First-principles data

CoCl2* dissociation to CoCl* + Cl* over Si-precovered, Si-terminated CoSi2(111) (16.1 adatoms/nm²), supercell area of 1.12 nm² by rev-vdW-DF2 (remark: this method missed its lab check on clean surfaces' barriers; it may split as it lands) → activation barrier from the adsorbed reactant 0.78 eV
dissociation of adsorbed Al(C2H5)2F into Al(C2H5)2* and F* on Al-terminated ZrAl3(110) (D0₂₃ structure) by RPBE//rev-vdW-DF2 (remark: a reactant or product has no intact minimum) → activation barrier from the adsorbed reactant 0.42 eV, energy of the transition state relative to the gas-phase reactant -0.29 eV
the reaction IrCl(CO)3* → Ir(CO)3* + Cl* on Ir(111) precovered with 3.9 C2H5 per nm², 1.03 nm² cell by optB88-vdW//rev-vdW-DF2 (remark: the same calculation in rev-vdW-DF2 missed its lab check on clean surfaces' barriers; the layer rearranges into a higher form than its reference, and a lower one may exist; an adsorbed state may be short-lived; it may split as it lands; the saddle has no imaginary mode on a rigid slab) → activation barrier from the adsorbed reactant 0.29 eV
the reaction RuCp2* → Ru(cyclo[CCHCHCHCH])(Cp)* + H* on Al-terminated RuAl(100) precovered with 16.1 H per nm², 1.61 nm² cell by RPBE//rev-vdW-DF2 (remark: the barrier may be too high, as the path starts above the reactants' lowest state; the barrier may be too low, as DFT didn't follow the whole path) → activation barrier from the adsorbed reactant 1.05 eV
surface step Al(acac)(CH3)2* → Al(CH3)2* + acac* on the nickel (111) surface, acac: acetylacetonate by optB88-vdW//rev-vdW-DF2 (remark: the same calculation in rev-vdW-DF2 missed its lab check; a pose with a barely broken bond is lower; DFT didn't follow the whole path) → activation barrier from the adsorbed reactant 0.88 eV
reaction Ti(CH3)2Cp2* → Ti(CH3)2(Cp)* + (Cp)* on Si-terminated C54-TiSi2(111) precovered with 8.8 Cl per nm², supercell area of 1.82 nm² by r2SCAN+rVV10//rev-vdW-DF2 (remark: the same calculation in rev-vdW-DF2 missed its lab check on clean surfaces' barriers; the surface itself rearranges; the layer rearranges into a lower form than its reference; the barrier may be far too high, as the path may not begin at the reactant's lowest pose; counts from the reactant's rearranged layer; the top may be too high, as its layer is in a higher form than the reactant's; may include a further rebuilding of the surface; a lower path may have been missed; only an estimate, as no saddle converged) → activation barrier from the adsorbed reactant 2.26 eV
reaction Si3H8* → SiH3SiH2* + SiH3* on Ni/Si-terminated NiSi(111) precovered with 1.9 dmap per nm², 1.54 nm² cell, dmap: 1-dimethylamino-2-propoxide by rev-vdW-DF2 (remark: this method missed its lab check on clean surfaces' barriers; an adsorbed state may be short-lived; it may split as it lands; the layer has a lower arrangement that the search missed; getting through the layer probably has a higher barrier; only an estimate, as no saddle converged) → activation barrier from the adsorbed reactant 0.57 eV
H2O* dissociation to OH* and H* on the Ru(10-15) surface at a Cp precoverage of 1.8 nm⁻², supercell area of 1.69 nm² by rev-vdW-DF2 (remark: this method missed its lab check on clean surfaces' barriers) → activation barrier from the adsorbed reactant 0.62 eV, reverse activation barrier from the separately adsorbed products 1.68 eV
reaction Al(N(CH3)2)(hfac)* → Al(N(CH3)2)* + hfac* on Al/Cu-terminated θ-CuAl2(101), hfac: hexafluoroacetylacetonate by RPBE//rev-vdW-DF2 (remark: the surface itself rearranges; a much lower path may exist; DFT didn't follow the whole path; the top lies below the separated reactants or products) → activation barrier from the adsorbed reactant 1.42 eV
dissociation of SiI2* into SiI* and I* on the Si-terminated HfSi(210) surface (lattice parameters b < c < a) by RPBE//rev-vdW-DF2 → activation barrier from the adsorbed reactant 0.21 eV, energy of the transition state relative to the gas-phase reactant -1.93 eV
the reaction PFO* → PO* + F* on Rh(100) by rev-vdW-DF2 (remark: this method missed its lab check) → activation barrier from the adsorbed reactant 1.04 eV
the reaction SiH4* → SiH3* + H* on Si-terminated MnP-type RhSi(011) (axes b < a < c) precovered with 15.2 Si per nm², 1.58 nm² cell by RPBE//rev-vdW-DF2 (remark: the reactant is unbound in this method, so this means little) → activation barrier from the adsorbed reactant 0.81 eV
CH2NH2* → CH2NH* + H* on Si/Ti-terminated Ti5Si3(0001) by optB88-vdW//rev-vdW-DF2 (remark: the same calculation in rev-vdW-DF2 missed its lab check; the program warned about an electronic state) → activation barrier from the adsorbed reactant 1.29 eV
reaction Co(iPr-dad)2* → Co(CH3CH(CH3)NCHCNCH(CH3)CH3)(iPr-dad)* + H* on Co/Si-terminated CoSi(100) precovered with 2.6 CH3 per nm², 1.56 nm² cell, iPr-dad: 1,4-diisopropyl-1,4-diazabutadiene by rev-vdW-DF2 (remark: this method missed its lab check on clean surfaces' barriers; the program warned about an electronic state) → activation barrier from the adsorbed reactant 0.70 eV
the reaction Sc(CH3C(O)CHC(CH2)O)(acac)2* → Sc(acac)2* + CH3C(O)CHC(CH2)O* on Sc/Si-terminated ScSi(010) (axes c < a < b), acac: acetylacetonate by rev-vdW-DF2 (remark: this method missed its lab check; the saddle has no imaginary mode on a rigid slab) → activation barrier from the adsorbed reactant 0.80 eV
surface reaction SiH2Cl2* → SiH2Cl* + Cl* over IrSi(011), Si-terminated, axes b < a < c, with a preadsorbed Si density of 7.6 per nm², supercell area of 1.57 nm² by RPBE//rev-vdW-DF2 (remark: the reactant is unbound in this method, so this means little) → activation barrier from the adsorbed reactant 0.61 eV
the reaction W(CH3)6* → W(CH3)5* + CH3* on Si-terminated tetragonal WSi2(112) precovered with 3.2 N(CH3)2 per nm², 1.24 nm² cell by rev-vdW-DF2 (remark: this method missed its lab check on clean surfaces' barriers) → activation barrier from the adsorbed reactant 0.39 eV, energy of the transition state relative to the gas-phase reactant -0.21 eV, energy of the transition state less that on the clean surface, both relative to the gas 0.27 eV
surface reaction CH3CH2I_ads → C2H5_ads + I_ads on Mo(110) with 5.3 × 10¹⁴ cm⁻² of preadsorbed I, supercell area of 1.12 nm² by optB88-vdW//rev-vdW-DF2 (remark: the same calculation in rev-vdW-DF2 missed its lab check on clean surfaces' barriers) → activation barrier from the adsorbed reactant 0.62 eV, energy of the transition state less that on the clean surface, both relative to the gas 0.99 eV
AlH(CH3)Cl(a) → Al(CH3)Cl(a) + H(a) on the Al-terminated (10-11) face of Ni2Al3 by optB88-vdW//rev-vdW-DF2 (remark: the same calculation in rev-vdW-DF2 missed its lab check) → activation barrier from the adsorbed reactant 0.44 eV, energy of the transition state relative to the gas-phase reactant -1.91 eV
reaction Ni(EtCp)* → Ni(cyclo[C(CHCH3)CHCHCHCH])* + H* on Al-terminated NiAl(100) by rev-vdW-DF2 (remark: this method missed its lab check) → activation barrier from the adsorbed reactant 0.77 eV
AlI3* → AlI2* + I* on Al-precovered Al/Sc-terminated Al3Sc(111) (16.4 Al/nm²), supercell area of 1.16 nm² by RPBE//rev-vdW-DF2 (remark: the surface itself rearranges; the layer rearranges into a lower form than its reference; an adsorbed state may be short-lived; counts from the reactant's rearranged layer) → activation barrier from the adsorbed reactant 0.07 eV
the reaction SiF2(CH3)2* → SiF2CH3* + CH3* on Pt(111) by optB88-vdW//rev-vdW-DF2 (remark: the same calculation in rev-vdW-DF2 missed its lab check) → activation barrier from the adsorbed reactant 1.23 eV, energy of the transition state relative to the gas-phase reactant 0.73 eV
the reaction Ti(C6H6)* → Ti* + C6H6* on N/Ti-terminated TiN(100) by RPBE//rev-vdW-DF2 → activation barrier from the adsorbed reactant 2.05 eV
the reaction Ni(CH2CHCH2)(Cp)* → Ni(cyclo[CCHCHCHCH])(CH2CHCH2)* + H* on Ni-terminated δ-Ni2Si(100) (axes b < a < c) precovered with 22.9 Ni per nm², 1.05 nm² cell by r2SCAN+rVV10//rev-vdW-DF2 (remark: the same calculation in rev-vdW-DF2 missed its lab check on clean surfaces' barriers; may include the slab's own magnetism; an adsorbate's ring lies on the surface, and has nearly left its metal; an adsorbed state may be short-lived; the program warned about an electronic state) → activation barrier from the adsorbed reactant 0.70 eV